Relaxed structures from a DFT study of the gas-phase protolysis InF3 + CH3C(O)OH → In(CH3C(O)O)F2 + HF

They can include metastable forms and fragments. Learned potentials proposed many of the starting structures.

A free molecule (2 C, 2 F, 3 H, 1 In and 2 O atoms, singlet), relaxed in ωB97X-D3(BJ):
10
pbc="F F F"
In 1.074 -0.216 1.841
C -0.929 0.197 -1.604
H -0.828 1.212 -2.004
H -0.563 -0.545 -2.327
H -1.989 -0.026 -1.409
C -0.172 0.05 -0.321
O 0.367 1.056 0.246
O -0.063 -1.094 0.234
F 2.967 -0.597 1.825
F 0.137 -0.038 3.519

The reactants' complex (2 C, 3 F, 4 H, 1 In and 2 O atoms, singlet), relaxed in ωB97X-D3(BJ):
12
pbc="F F F"
In -1.601 -1.416 -0.983
F -1.29 -1.72 -2.866
F -3.367 -1.19 -0.231
F -0.366 -2.486 0.198
C 1.142 1.767 0.556
H 0.911 2.466 -0.256
H 0.709 2.156 1.492
H 2.225 1.66 0.699
C 0.515 0.435 0.285
O -0.485 0.349 -0.461
O 1.056 -0.576 0.886
H 0.551 -1.445 0.679
